## CH3CH(CH3)NCCH3 adsorbed on Ni/Si-terminated NiSi(010) (axes b < a < c)
rev-vdW-DF2 results
smallest bond length between C of the adsorbate and Si of the surface: 1.90 angstrom
smallest bond length between N of the adsorbate and Si of the surface: 1.89 angstrom
r_max(C–C), adsorbate-internal bonds: 1.53 angstrom
maximum C-N bond length within the adsorbate: 1.50 angstrom

## the reaction Rh(CH2CHCH2)(CO)2* → Rh(CH2CHCH2)(CO)* + CO* on Si-terminated MnP-type RhSi(011) (axes b < a < c) precovered with 12.6 H per nm², 1.58 nm² cell
harmonic transition-state theory on r2SCAN+rVV10//rev-vdW-DF2 results
remark: the same calculation in rev-vdW-DF2 missed its lab check on clean surfaces' barriers; the layer rearranges into a higher form than its reference, and a lower one may exist; the surface itself rearranges; no saddle was found on the path; may be too fast, as any rise to the separated fragments isn't counted
decadic logarithm of the forward rate coefficient in s⁻¹ at 200 °C: -0.3
decadic logarithm of the forward rate coefficient in s⁻¹ at 300 °C: 2.2
decadic logarithm of the forward rate coefficient in s⁻¹ at 400 °C: 3.9

## α-Ga2O3 (R-3c) doped with Ta on 6.25% of the Ga sites (2.6×10²¹ cm⁻³), neutral dopants on a regular lattice, r2SCAN cell of the dopant-free crystal, SOC off
LAK on r2SCAN geometries results
remark: the same calculation in HSE06 missed its lab check; dopant states pin the Fermi level, so the carrier count is an estimate
Fermi level relative to the valence band maximum: 4.802 eV

## ZrS2 [P-3m1], 1T polytype, in shear on (0001) along [2-1-10], other stresses relaxed
r2SCAN+rVV10 results
remark: the indices depend on the axes' setting, which may be turned 180° about c from the usual one
minimum acoustic wave modulus ρv_min² (7% shear strain): 1.9 GPa

## short-circuited capacitor of tetragonal P4mm BaTiO3 (001) between a SrO-terminated SrRuO3(001) bottom electrode and a Pt(001) top electrode, 17 cation planes thick, ending in TiO2, cubic perovskite SrRuO3 and fcc Pt strained to fit the film, abrupt single-domain model, polarized away from the top interface, at the interface that the polarization points toward
r2SCAN+rVV10 results
remark: not checked against measurements
distance between the film's outermost cation plane and the first electrode plane: 1.88 angstrom
buckling Δz of the first electrode plane: 0.12 angstrom
total Bader charge in the interface-side half of the electrode slab: 0.60 e/nm²
average net charge on the film's outermost oxygen atoms from Bader analysis: -1.32 e
height of the film's outermost O atom relative to its last cation plane: -0.10 angstrom

## amorphous phase of In-Ga-Zn-O with 5:1:3 cation stoichiometry, O atom (bonded to 2 In and 1 Zn; 2.90 Å from the defect) at an O vacancy (charge 0; the missing O was bonded to 3 In and 1 Zn; nearest metals Zn at 1.7 Å, In at 2.0 Å, In at 2.2 Å, In at 2.8 Å and Zn at 3.0 Å)
r²SCAN results
remark: not checked against measurements; a learned potential made the glass; it may ionize in a larger cell; with the core hole its sign may differ
initial-state O 1s core-level binding energy shift relative to the O average in the defect-free film: -0.20 eV
initial-state contribution to the O 1s binding energy shift, referenced to the same atom with no defect present: 0.10 eV

## surface reaction CH3CH2OH_ads → CH3CH2O_ads + H_ads on Ir(111) with 7.8 × 10¹⁴ cm⁻² of preadsorbed Cl, simulation cell of 1.03 nm² in the surface plane
rev-vdW-DF2 results
remark: this method missed its lab check on clean surfaces' barriers; the layer rearranges into a higher form than its reference, and a lower one may exist; the search may have missed a lower arrangement of the layer
energy barrier for the surface reaction from the adsorbed initial state: 1.36 eV
ETS − E(separately adsorbed products): 0.40 eV
Ea,app (from the gas-phase reactant): 0.67 eV
transition-state energy relative to that on the clean surface, both referenced to the gas phase: 0.75 eV

## Ba-doped m-HfO2 (P21/c), 6.25 cat% Ba, with 3.12% compensating O vacancies, epitaxially strained to the (001) plane of the polar phase at +2% biaxial strain, in its own lowest-energy orientation, single Hf30Ba2O62 SQS
LDA results
remark: not checked against measurements; the monoclinic phase is strongly distorted
energy relative to the polar orthorhombic Pca2_1 film: -29.6 meV per formula unit